First-principles data

DFT-HSE06 predicts that Cs₂CaZn₂S₄ in C2/m, monoclinic (+2% uniaxial strain along [010]) has a lattice constant a of 15.53 Å, a lattice constant b of 4.143 Å, a lattice constant c of 8.058 Å, a density of 3.815 g/cm³, a mean distance to the nearest neighbour of 2.655 Å and a shortest distance from Zn to its first shell of neighbours of 2.284 Å.